DFT results

CaF2 in Fm-3m, defect pair of a Ca-site vacancy and substitutional Na on the Ca site / HSE06 hybrid DFT (remark: the host may rearrange around Na_Ca–v_Ca(0); the host may rearrange around v_Ca(0)) / E_bind (energy cost of separating the pair) for neutral defects: 0.99 eV
Ca3Hf4O12Sr in Pm, Ca-site vacancy, Wyckoff position 1b at (0.5, 0.5, 0.41) / r2SCAN with HSE06 band edges / (+2/−1) defect level above the top of the valence band: 1.06 eV / (+2/−1) defect level below the bottom of the conduction band: 5.01 eV / (−1/−2) defect level above the top of the valence band: 1.34 eV / (−1/−2) defect level below the bottom of the conduction band: 4.73 eV